compound	space group	method	distance to the next valence band of its spin [eV]
VBrCl3	P21/m	r2SCAN+U+rVV10	0.16
PdNpI6	C2/m	r2SCAN+rVV10	0.02
monoclinic MnPtO₄	P2₁/c, monoclinic	r2SCAN+U	0.22
orthorhombic KGdBeSe₃	Cmcm, orthorhombic	r2SCAN+rVV10	0.00
tetragonal Sr₂CoO₂Cl₂	I4/mmm, tetragonal	r2SCAN+U	0.38
monoclinic CaCuAs₂O₇	P2₁/c, monoclinic	r2SCAN	0.00
monoclinic CaSnVO₅	C2/c, monoclinic	r2SCAN+U	2.15
Pb2FePuO8	Cmmm	r2SCAN	0.13
Ba2SrPuO6	P21/c	r2SCAN	0.00
monoclinic RuP₃O₉	C2/c, monoclinic	r2SCAN	0.00
Sr4CoHfO8	Cmmm	r2SCAN+U	0.00
rhombohedral Mg₂CoWO₆	R3, rhombohedral	r2SCAN+U	0.15